HI* + O* -> OH* + I* step on the Mo(111) slab
functional: r2SCAN+rVV10//rev-vdW-DF2
remark: not checked against measurements
energy of reaction with all species adsorbed separately: -2.03 eV

Ru (0001), bare, reaction [C5H14NSi]* + AlCl3 → Cl* + [C5H14NSi]AlCl2* at a full inhibitor layer of (dimethylamino)trimethylsilane (bound by SiMe3(NMe2) → SiC5H14N* + ½ H2; 1.9 per nm²), 1.57 nm² supercell
functional: rev-vdW-DF2//r2SCAN+rVV10
remark: not checked against measurements; other bonds change too
ΔE_rxn (separated reactants → adsorbed products): -1.54 eV